Calculated properties

At the DFT (r2SCAN) level, RbK2Br3 (P1) shows a formation energy of -2.0 eV per atom. At the DFT (r2SCAN) level, MgNi3 (P-4m2) shows a formation energy of -0.1 eV per atom.